DFT-PBEsol run on Rh5Pb3 (Cmmm) (remark: without LO-TO splitting) finished: highest Γ-point phonon frequency = 204 cm⁻¹
SevenNet-0+D3(BJ) (machine-learned potential) run on PbGa2Br6 (R3), -1.5% biaxial strain in the (0001) plane (remark: without LO-TO splitting) finished: highest Γ-point phonon frequency = 261 cm⁻¹
SevenNet-l3i5 (machine-learned potential) run on WO3 (Pm-3m), +3.6% biaxial strain in the (111) plane, other dimensions held finished: lowest optical phonon frequency at Γ (imaginary shown as negative) = -262.5 cm⁻¹
Stillinger-Weber (force field) run on Hg4S3Te (Cm) (remark: without LO-TO splitting) finished: highest Γ-point phonon frequency = 340 cm⁻¹